DFT results

When the gas-phase protolysis SnCl2 + CH3C(O)OH → Sn(CH3C(O)O)Cl + HCl is calculated with ωB97X-D3(BJ), the length of the first reactant's tin–chlorine bond undergoing reaction is 2.35 Å, the Mayer's bond order for the reacting tin-chlorine bond in the first-listed reactant is 1.01, the first reactant's Hirshfeld charge on tin is 0.49 e, the H–O bond length (reacting bond, second reactant) is 0.97 Å and the Mayer bond index for the H-O bond that reacts in the second reactant is 0.95.

When the gas-phase ligand-exchange reaction Sn(CH3)4 + SiH2Cl2 → Sn(CH3)3Cl + SiH2ClCH3 is calculated with ωB97X-D3(BJ), the Sn-Cl bond length in the first product (bond formed by the reaction) is 2.35 Å, the Mayer bond order between the newly bonded Sn and Cl atoms in the first product is 0.91, the Hirshfeld atomic charge of tin in product 1 is 0.54 e, the Si-C bond length in the second product (bond formed by the reaction) is 1.86 Å, the Mayer bond order between the newly bonded Si and C atoms in the second product is 1.13 and the net charge on Si in the second product from Hirshfeld population analysis is 0.35 e.